VSnSe4 (vanadium tin selenide) (space group P3m1, #156), same cell size and shape as VSnS4 by PBE+D3(BJ) => average DOS within approximately ±0.2 eV of the Fermi level 0.363 states/eV per atom, spin polarisation of the electronic states near the Fermi level 35.61 %, highest spin moment of any atom 1.074 μ_B
Hg2STe (space group Pmmn) by LDA => average DOS within approximately ±0.2 eV of the Fermi level 0.440 states/eV per atom
intermetallic FePd2Ni3 (space group P4mm, #99) by GGA-PBEsol => average DOS within approximately ±0.2 eV of the Fermi level 1.351 states/eV per atom, spin polarisation of the electronic states near the Fermi level -70.77 %, highest spin moment of any atom 2.765 μ_B
FeF2 (iron fluoride) (space group P42/mnm, #136) by GGA-PBEsol (remark: not the ground state) => average DOS within approximately ±0.2 eV of the Fermi level 0.488 states/eV per atom, spin polarisation of the electronic states near the Fermi level -100 %, highest spin moment of any atom 3.585 μ_B [expt.: ordered moment = 4 μB (for Fe, 23 K)]
AuGaO2 (gold gallium oxide) (space group P4mm, #99) by rev-vdW-DF2 (remark: doubtful) => average DOS within approximately ±0.2 eV of the Fermi level 0.333 states/eV per atom
BaSrZrNbO6 (space group P4mm), -1.2% biaxial strain in the (100) plane by GGA-PBE => average DOS within approximately ±0.2 eV of the Fermi level 0.223 states/eV per atom, strain energy 4.774 meV/atom, average in-plane stress (σ_xx + σ_yy)/2 (tensile > 0) -4.331 GPa
intermetallic CrFeCoCu (space group F-43m, #216) by LDA => average DOS within approximately ±0.2 eV of the Fermi level 1.254 states/eV per atom, Fermi-surface average of v_F 1.940 10⁵ m/s, spin polarisation of the electronic states near the Fermi level -43.52 %
CoRu (space group P3m1) by GGA-PBE => average DOS within approximately ±0.2 eV of the Fermi level 1.417 states/eV per atom, spin polarisation of the electronic states near the Fermi level -18.04 %, highest spin moment of any atom 1.591 μ_B